Computed values

With MACE-MPA-0 (machine-learned potential), we obtain for CsPbCl₂Br in P4/mbm a lowest zone-center optical phonon frequency (negative if imaginary) of 17.09 cm^-1.

Calculations on Mg₂Y₃Au₃Zn in Amm2 with PBEsol yield a lowest zone-center optical phonon frequency (negative if imaginary) of 65.43 cm^-1.

Calculations on Ti2TaAl9 in C2/m with EAM (force field) yield a lowest zone-center optical phonon frequency (negative if imaginary) of 23.21 cm^-1.

Calculations on BaNbRhAs₂ in I4̄m2 with PBEsol yield a lowest zone-center optical phonon frequency (negative if imaginary) of 66.31 cm^-1.